DFT results

HfSe₂ in #164, Sb-for-Se substitution (Sb_Se), doped at 1 in 18, biaxially strained by -3% in the (0001) plane / PBE+D3(BJ) / a-axis length: 3.604 angstrom / c-axis lattice parameter: 6.129 angstrom / ⟨dNN⟩ (dopant site, 3-fold coordination): 2.895 angstrom / lattice volume change on a per-atom basis: -0.229 %
HfS₃ in #11, nanosheet, number of layers: 1 / HSE06@PBE / ionisation energy: 6.45 eV
SnCdTe₃ in #160 / PET-OMat-S (machine-learned potential) / elastic modulus C44: 9.65 GPa
Hf4ZrSe10 in C2/m, sheet, 2 layers / r2SCAN+D3(BJ) (remark: doubtful) / CBM effective mass: 0.41 m0
Pb2AlTaO6 in P4/mmm, N substituting for O (next to 1 Al and 1 Ta), 1 in 18 / PBEsol (remark: doubtful: the moment doesn't fit the electron count, so bands are partly filled on this k-mesh) / cell spin magnetic moment: 0.833 Bohr magnetons / largest on-site spin moment: 0.504 Bohr magnetons
Cu3Au-type Pt₃V / PBEsol / total magnetic moment per atom: 0.31 μB/atom; vs expt.: saturation moment per atom = 0.0253 μB (Cu3Au type, atomically ordered)
RhLaSi₃ in #107, (100) facet, 12.7 Å thick layer / PBE / density of states N(E) averaged over approximately EF ± 0.2 eV: 0.361 states/eV per atom
La2ScAlO6 in R-3 / BLYP (remark: doubtful: it includes the strain energy of another functional's geometry) / enthalpy of formation: -3.48 eV/atom
ordered Sr₀.₅Ca₀.₅CuSb in #164 / PBE (remark: doubtful) / density of states N(E) averaged over approximately EF ± 0.4 eV: 0.111 states/eV per atom
CsI₃ in #62, (001) facet, 15.1 Å thick layer / r²SCAN / average nearest-neighbor distance ⟨dNN⟩: 3.152 angstrom / slab thickness d between the centres of the outermost atoms: 15.15 angstrom / minimum interatomic distance: 2.826 angstrom
Si₂GeC in #115 / PET-OMAD-S (machine-learned potential) / V/N: 15.0 A^3/atom
Sn3Si3CGe5 in P3m1 / PBEsol / a-axis length: 3.988 angstrom / c-axis lattice parameter: 19.77 angstrom